{"compound": "α-Al₂O₃", "space_group": "R-3c", "system": "migration of the Si_Al–v_Al pair, path: the lowest for long-range travel within one plane, charge -2", "method": "r2SCAN", "remark": "not checked against measurements", "migration energy barrier [eV]": 2.26, "migration volume (positive if pressure raises the barrier) [Å^3]": 4.5, "rate of change of the diffusion barrier with equibiaxial tensile strain in the (001) plane [meV/%]": -76, "min. dE_m/dε over orientations (uniaxial stress ∥ [100], tensile ε > 0) [meV/%]": -95, "highest change in migration barrier per unit tensile strain over all orientations, uniaxial stress along [100] [meV/%]": 36}
{"compound": "CoSi₂", "space_group": "Fm-3m", "system": "Mgᵢ migration", "method": "r2SCAN", "remark": "not checked against measurements", "activation energy for migration in three dimensions [eV]": 2.60, "highest saddle-point energy along the Mg diffusion path relative to bulk Mg [eV]": 4.00}
{"compound": "AuAl₂", "space_group": "Fm-3m", "system": "complex of one Al atom on an Au site and one Au vacancy", "method": "r2SCAN", "remark": "this method missed its lab check on diffusion in compounds", "migration energy barrier [eV]": 1.49, "diffusion activation energy Q, E_f + Em, stoichiometric composition at 300 °C [eV]": 5.07}
{"compound": "surface vacancy in fcc Ir(210)", "system": "non-reconstructed surface", "method": "RPBE", "remark": "the same calculation in r2SCAN missed its lab check on pure metals' adatoms; this ideal face wouldn't be stable in equilibrium", "migration barrier parallel to [001] [eV]": 1.27, "migration barrier perpendicular to [001] [eV]": 1.32}
{"compound": "isolated La adatom on C15-type Al₂La(331) with La termination", "system": "bulk-truncated surface, most stable termination", "method": "RPBE", "remark": "the same calculation in r2SCAN missed its lab check on pure metals' adatoms; its lowest form is La on Al's site plus Al adatom; uses lower magnetic states in which it wasn't relaxed; this ideal face wouldn't be stable in equilibrium", "migration barrier parallel to [-110] [eV]": 0.75, "E‡ for migration parallel to [-110], relative to the unreconstructed defect configuration [eV]": 0.73}
{"compound": "β-Ga2O3", "space_group": "C2/m", "system": "Pd migration by the interstitial mechanism, path: the lowest for long-range travel along one line, charge 0", "method": "PBEsol", "remark": "not checked against measurements", "migration energy barrier [eV]": 0.51, "migration volume (positive if pressure raises the barrier) [Å^3]": -1.1, "rate of change of the diffusion barrier with equibiaxial tensile strain in the (001) plane [meV/%]": 17, "strain sensitivity of the diffusion (migration) barrier, ∂Em/∂ε, uniaxial stress along [100], tension positive [meV/%]": -5}
{"compound": "TiSi₂", "space_group": "Fddd", "system": "Taᵢ migration, a is the shortest and c the longest lattice vector", "method": "PBEsol on r2SCAN geometries", "remark": "not checked against measurements; a lower, disordered structure isn't counted", "Em along [101] [eV]": 1.48, "activation energy for migration in three dimensions [eV]": 1.73, "highest saddle-point energy along the Ta diffusion path relative to bulk Ta [eV]": 4.54, "energy of the true interstitial relative to the lowest-energy configuration, in which it occupies a host site [eV]": 0.40, "migration barrier for purely interstitial diffusion, without occupying a host lattice site [eV]": 1.33}
{"compound": "diffusion of the Al self-interstitial along the metastable form of the Σ5 (310)[001] symmetric tilt grain boundary in θ-CuAl2", "method": "r2SCAN", "remark": "not checked against measurements; metastable, as the host can rebuild around the defect; the defect's lowest form includes an antisite, and might come apart", "Em along [001] [eV]": 0.50}
{"compound": "hexagonal La₂O₃", "system": "migration of the Ti_La–v_La pair, path: the lowest for long-range travel within one plane, charge -2", "method": "PBEsol", "remark": "not checked against measurements", "migration energy barrier [eV]": 2.01, "migration volume (positive if pressure raises the barrier) [Å^3]": 15.1, "rate of change of the diffusion barrier with equibiaxial tensile strain in the (001) plane [meV/%]": -127, "min. dE_m/dε over orientations (uniaxial stress ∥ [100], tensile ε > 0) [meV/%]": -110, "highest change in migration barrier per unit tensile strain over all orientations, uniaxial stress along [100] [meV/%]": 123}
{"compound": "Al₂Sc", "space_group": "Fd-3m", "system": "V_Al-V_Sc divacancy", "method": "PBEsol", "remark": "the same calculation in r2SCAN missed its lab check on diffusion in compounds", "migration energy barrier [eV]": 0.81, "diffusion activation energy Q, E_f + Em, stoichiometric composition at 300 °C [eV]": 4.23}
{"compound": "WSi₂", "space_group": "I4/mmm", "system": "Mgᵢ migration", "method": "PBEsol on r2SCAN geometries", "remark": "not checked against measurements", "migration barrier within the (001) plane [eV]": 2.56, "upper bound on the migration barrier for three-dimensional diffusion [eV]": 3.88}
{"compound": "periclase (MgO)", "system": "Bᵢ migration, path: the lowest for long-range travel, charge -1", "method": "r2SCAN", "remark": "not checked against measurements", "migration energy barrier [eV]": 3.06, "migration volume (positive if pressure raises the barrier) [Å^3]": 2.4}
{"compound": "fcc Au", "system": "Hᵢ migration, path: the lowest for long-range travel", "method": "r2SCAN", "migration energy barrier [eV]": 0.17}
{"compound": "Al vacancy on Al-terminated D513 Cu2Al3(0001)", "system": "terminating atoms displaced, lowest energy found at the periodicity of the truncated bulk", "method": "r2SCAN", "remark": "this method missed its lab check on pure metals' adatoms; this form of the face wouldn't be stable in equilibrium", "migration energy barrier [eV]": 0.91, "Q (E_f + Em) for the stoichiometric crystal at 300 °C [eV]": 1.93}
{"compound": "PtAl₂", "space_group": "Fm-3m", "system": "Al interstitial (Alᵢ)", "method": "RPBE", "remark": "the same calculation in r2SCAN missed its lab check on diffusion in compounds", "migration energy barrier [eV]": 1.17, "diffusion activation energy Q, E_f + Em, stoichiometric composition at 300 °C [eV]": 1.74}
{"compound": "wurtzite AlN", "space_group": "P6₃mc", "system": "Auᵢ migration, path: the lowest for long-range travel within one plane, charge -1", "method": "HSE06", "remark": "not checked against measurements", "migration energy barrier [eV]": 0.48}
{"compound": "Al₃Nb", "space_group": "I4/mmm", "system": "V_Al-V_Nb divacancy, D0₂₂ phase", "method": "r2SCAN", "remark": "this method missed its lab check on diffusion in compounds; a lower path may exist; uses lower magnetic states in which it wasn't relaxed", "migration barrier perpendicular to the c axis [eV]": 2.74, "sum of defect formation energy and basal-plane migration barrier, stoichiometric crystal at 300 °C [eV]": 6.36, "c-axis migration barrier [eV]": 3.65, "Q∥c (formation plus migration), stoichiometric crystal at 300 °C [eV]": 7.27, "migration barrier along the c axis relative to the lowest metastable state on the path [eV]": 3.36}
{"compound": "Ti₅Si₃", "space_group": "P6₃/mcm", "system": "vacancy-mediated Al diffusion, occupying the Ti lattice site, associated with a missing Ti atom", "method": "RPBE on r2SCAN geometries", "remark": "not checked against measurements; activation energies built on it missed their lab check", "Em along [001] [eV]": 2.46, "upper bound on the migration barrier for three-dimensional diffusion [eV]": 2.73, "E_saddle,max (solute hops) − E_min (solute–vacancy pair) [eV]": 1.75}
{"compound": "Rh", "space_group": "Fm-3m", "system": "Bᵢ migration, path: the lowest for long-range travel", "method": "r2SCAN", "migration energy barrier [eV]": 2.16}
{"compound": "Ta adatom on the Si-terminated C40 TaSi₂(10-10) surface", "system": "terminating atoms displaced, lowest energy found at the periodicity of the truncated bulk", "method": "r2SCAN", "remark": "this method missed its lab check on pure metals' adatoms; its lowest form is Ta on Si's site plus Si adatom; a lower path may exist; uses lower magnetic states in which it wasn't relaxed; this form of the face wouldn't be stable in equilibrium", "migration barrier perpendicular to [010] [eV]": 2.19, "Q⊥ (E_f + Em) for diffusion perpendicular to [010], stoichiometric crystal at 300 °C [eV]": 3.91, "E_saddle (⊥ [010], relative to the unreconstructed defect) [eV]": 1.64}
{"compound": "Al₃Ni", "space_group": "Pnma", "system": "missing Al atom (v_Al)", "method": "RPBE", "remark": "the same calculation in r2SCAN missed its lab check on diffusion in compounds", "migration energy along a [eV]": 0.52, "diffusion activation energy Q along the a axis, defect formation plus migration, stoichiometric composition at 300 °C [eV]": 1.88, "migration barrier along b [eV]": 0.51, "activation energy for diffusion along b (formation + migration), stoichiometric crystal at 300 °C [eV]": 1.86, "c-axis migration barrier [eV]": 0.36, "Q∥c (formation plus migration), stoichiometric crystal at 300 °C [eV]": 1.71}
{"compound": "isolated Ca adatom on C15-type Al₂Ca(111) with Ca termination", "system": "terminating atoms displaced, lowest energy found at the periodicity of the truncated bulk", "method": "r2SCAN", "remark": "this method missed its lab check on pure metals' adatoms; uses lower magnetic states in which it wasn't relaxed; this form of the face wouldn't be stable in equilibrium", "migration energy barrier [eV]": 0.33, "Q (E_f + Em) for the stoichiometric crystal at 300 °C [eV]": 1.65}
{"compound": "Pd₂Si", "space_group": "P-62m", "system": "complex of one Si atom on an Pd site and one Pd vacancy", "method": "PBEsol", "remark": "the same calculation in r2SCAN missed its lab check on diffusion in compounds; its lowest form is 2 × Pd vacancy plus Si interstitial; a lower path may exist; the crystal distorts easily, so it may depend on the cell", "migration barrier perpendicular to the c axis [eV]": 1.13, "activation energy for basal migration, measured from the lowest-lying metastable configuration on the path [eV]": 1.04, "transition-state energy for basal-plane migration, referenced to the unreconstructed defect [eV]": 0.84}
{"compound": "W₂N", "space_group": "I4₁/amd", "system": "Alᵢ migration", "method": "RPBE on r2SCAN geometries", "remark": "not checked against measurements; the host's order may not be its lowest; a lower, wholly distorted structure isn't counted", "activation energy for migration in three dimensions [eV]": 1.20, "highest saddle-point energy along the Al diffusion path relative to bulk Al [eV]": 7.10, "energy of the true interstitial relative to the lowest-energy configuration, in which it occupies a host site [eV]": 0.22, "migration barrier for purely interstitial diffusion, without occupying a host lattice site [eV]": 0.98}